Simulation summary

hybrid DFT (HSE06) predicts that Si_C near the 4H-SiC(11-20)/SiO2 interface (in 4H-SiC, 0.5 Å from interface 1, site coordinated by 4 Si) (remark: one site in one model; involves a charge that breaks a bond of the interface's own) has a net spin polarization N↑ − N↓ in charge state -2 of 0.00 μ_B, a d_min of the Si atom (bond to O, q = -2) of 1.705 Å and an intrinsic atomic orbital charge, Si atom, q = -2 of 0.26 e.
hybrid DFT (HSE06) gives V_O plus 2 N replacing 2 neighboring O, near the a-Al2O3/a-SiO2 heterointerface (1.2 Å deep in a-Al2O3, measured from interface 1) (remark: one site in one model) a net spin polarization N↑ − N↓ in charge state -4 of 0.00 μ_B.
hybrid DFT (HSE06) predicts that missing As atom near the interface of an Al2O3 film on In0.5Ga0.5As(110) (site 7.1 Å inside In0.5Ga0.5As from interface 1, where the upper (110) face of In0.5Ga0.5As meets Al2O3, with 2 Ga and 2 In nearest neighbours) (remark: one site in one model) has a net spin polarization N↑ − N↓ in charge state -2 of 1 μ_B, a minimum cross-vacancy Ga-In distance, q = -2 of 2.75 Å and a peak single-atom spin from Hirshfeld population analysis, on In, in the -2 charge state of 0.22 μ_B.
hybrid DFT (HSE06) predicts that V_O plus 2 N replacing 2 neighboring O, near the a-SiO2/a-InGaZnO4 heterointerface (0.7 Å deep in a-InGaZnO4, measured from interface 2) (remark: one site in one model; its depth differs with its charge) has a net spin polarization N↑ − N↓ in charge state -2 of 0.00 μ_B.
hybrid DFT (HSE06) predicts that interstitial H near the interface of SiO2 on relaxed Si0.75Ge0.25(001) (8.6 Å into the Si0.75Ge0.25 from interface 1, bonded to 2 Si at charge +1, bonded to 1 Si at charge -1) (remark: one site in one model) has a net spin polarization N↑ − N↓ in charge state 0 of 1 μ_B, a d_min of the H atom (bond to Si, q = 0) of 1.629 Å, an intrinsic atomic orbital charge, H atom, q = 0 of -0.11 e and a peak single-atom spin from Hirshfeld population analysis, on Si, in the 0 charge state of 0.21 μ_B.
hybrid DFT (HSE06) gives a single Mg atom adsorbed on a suspended 2H-MoTe2 monolayer (remark: such sites, shapes and spins missed their lab check) a μ_spin, net, at charge +1 of 1 μ_B, a nearest-neighbor Mg–Te distance in charge state +1 of 2.96 Å, an elevation of the magnesium atom above the sheet's outer plane of atoms with charge +1 of 2.10 Å, a q_Bader(Mg), charge state +1 of 0.99 e, a μ_spin, net, at charge 0 of 0.0 μ_B and a nearest-neighbor Mg–Te distance in charge state 0 of 3.46 Å.
hybrid DFT (HSE06) predicts that N-on-O substitutional defect near the amorphous Al2O3/amorphous InGa3Zn2O8 heterointerface (site with 2 Ga and 2 Zn neighbors in amorphous InGa3Zn2O8, 2.5 Å away from interface 1) (remark: one site in one model) has a net spin polarization N↑ − N↓ in charge state 0 of 1 μ_B, a d_min of the N atom (bond to Ga, q = 0) of 1.890 Å, an intrinsic atomic orbital charge, N atom, q = 0 of -0.78 e and a peak single-atom spin from Hirshfeld population analysis, on N, in the 0 charge state of 0.78 μ_B.
hybrid DFT (HSE06) gives an H-containing Si vacancy near the interface of HfO2 on (001) Si (3.1 Å inside the Si from interface 1, where its top (001) surface meets HfO2) (remark: one site in one model; the passivant doesn't stay bonded at the defect; the defect moves or rebonds away from this site; its depth differs with its charge) a net spin polarization N↑ − N↓ in charge state +2 of 1 μ_B, a d_min of the H atom (bond to O, q = +2) of 0.963 Å, an intrinsic atomic orbital charge, H atom, q = +2 of 0.39 e and a peak single-atom spin from Hirshfeld population analysis, on Si, in the +2 charge state of 0.53 μ_B.
hybrid DFT (HSE06) predicts that O interstitial close to the Si(111)/SiO2 interface (5.6 Å from interface 2 in a-SiO2, bonded to 2 Si for q = 0 and to 2 Si for q = -2) (remark: one site in one model; the defect moves or rebonds away from this site) has a net spin polarization N↑ − N↓ in charge state 0 of 0.00 μ_B, a d_min of the O atom (bond to Si, q = 0) of 1.601 Å and an intrinsic atomic orbital charge, O atom, q = 0 of -0.91 e.
hybrid DFT (HSE06) gives H interstitial near the amorphous La2O3/amorphous SiO2 interface (1.6 Å from interface 1 in a-La2O3, coordinated by 1 La and 1 O in the +1 charge state and by 3 La in the -1 charge state) (remark: one site in one model; the H stays a proton, with its electrons on the stack's own atoms) a net spin polarization N↑ − N↓ in charge state 0 of 1 μ_B, a d_min of the H atom (bond to O, q = 0) of 1.012 Å, an intrinsic atomic orbital charge, H atom, q = 0 of 0.26 e and a peak single-atom spin from Hirshfeld population analysis, on La, in the 0 charge state of 0.22 μ_B.
hybrid DFT (HSE06) predicts that an As vacancy near the interface of Al2O3 on Ga-terminated GaAs(001) (1.7 Å into the GaAs from interface 1, the upper cation-terminated (001) face of GaAs against Al2O3, at a site bonded to 4 Ga) (remark: one site in one model; the defect moves or rebonds away from this site) has a net spin polarization N↑ − N↓ in charge state -3 of 0.00 μ_B and a d(Ga–Ga), shortest across the vacancy in the -3 charge state of 2.44 Å.
hybrid DFT (HSE06) gives O on N's site with added H near the interface of Al2O3 on GaN(0001) (6.2 Å into the GaN from interface 2, the N face, (000-1), of GaN against Al2O3) (remark: one site in one model) a net spin polarization N↑ − N↓ in charge state +1 of 1 μ_B and a peak single-atom spin from Hirshfeld population analysis, on Ga, in the +1 charge state of 0.29 μ_B.
hybrid DFT (HSE06) gives an O vacancy decorated with 2 F atoms in the interfacial region of SiO2 on the polar faces of Al0.25Ga0.75N (a-SiO2, 1.0 Å from interface 1 on metal-polar Al0.25Ga0.75N(0001)) (remark: one site in one model) a net spin polarization N↑ − N↓ in charge state +1 of 1 μ_B and a peak single-atom spin from Hirshfeld population analysis, on N, in the +1 charge state of 0.73 μ_B.
hybrid DFT (HSE06) predicts that the oxygen vacancy (V_O) with adjacent aluminum-for-hafnium substitution (2 Al for 2 Hf) near the interface of amorphous InGaZnO4 with amorphous HfO2 (5.7 Å deep in a-HfO2, measured from interface 1) (remark: one site in one model) has a net spin polarization N↑ − N↓ in charge state +2 of 0.00 μ_B.
DFT (r2SCAN) predicts that an extra W atom in hydrogenated amorphous silicon carbide (SiC:H) with 42% H (defect charge 0, energetically preferred site of each cell, arithmetic mean over cells) (remark: the glass is a bond-switching model) has a net spin moment of 0.0 μ_B.
hybrid DFT (HSE06) predicts that an O-vacancy defect close to the Al2O3 (amorphous)/ZnO(11-20) heterointerface (1.7 Å from interface 1 in a-Al2O3, coordinated by 3 Al) (remark: one site in one model) has a net spin polarization N↑ − N↓ in charge state +2 of 0.00 μ_B and a d(Al–Al), shortest across the vacancy in the +2 charge state of 3.90 Å.
hybrid DFT (HSE06) gives near-interface Ga dangling bond (N3 backbonds) + OH, SiO2 on polar GaN (interface 1 (SiO2 on Ga-polar GaN(0001)), 0.6 Å into the GaN) (remark: one site in one model; the passivant also bonds to other atoms) a net spin polarization N↑ − N↓ in charge state +1 of 1 μ_B and a peak single-atom spin from Hirshfeld population analysis, on N, in the +1 charge state of 0.70 μ_B.
hybrid DFT (HSE06) predicts that an N vacancy decorated with 2 F atoms in the interfacial region of Si3N4 on the polar faces of GaN (interface 1 (Si3N4 on Ga-polar GaN(0001)), 1.4 Å into the GaN) (remark: one site in one model; the defect moves or rebonds away from this site) has a net spin polarization N↑ − N↓ in charge state +1 of 0.00 μ_B.
hybrid DFT (HSE06) predicts that N-on-O substitutional defect near the amorphous Al2O3/amorphous InGaZnO4 heterointerface (5.2 Å from interface 2 in a-Al2O3, coordinated by 3 Al) (remark: one site in one model) has a net spin polarization N↑ − N↓ in charge state +5 of 0.00 μ_B, a d_min of the N atom (bond to O, q = +5) of 1.169 Å and an intrinsic atomic orbital charge, N atom, q = +5 of 0.35 e.